First-principles data

InO₄Pa in P2₁2₁2 by DFT (r2SCAN) -> net moment 0.00 μB per atom
cubic nickel oxide by r2SCAN+rVV10 -> net moment 0.00 μB per atom